First-principles data

1. diffusion of the interstitial H along the coincidence interface of RuAl(110) with Ta-terminated WC-type TaN(0001), matched at 6:10 surface cells, rotated by 24.7°, TaN strained by 1.6% and -0.5%: RPBE (remark: the same calculation in r2SCAN missed its lab check; an idealized interface) segregation energy from the same defect in bulk RuAl (negative if bound) -0.41 eV